[BLYP] Tl2Na8ClF7Br2 in Pm (remark: doubtful: it includes the strain energy of another functional's geometry): E_mix (ref. Na4TlCl4Br and Na4TlF4Br, both R-3m) = 14.22 meV per atom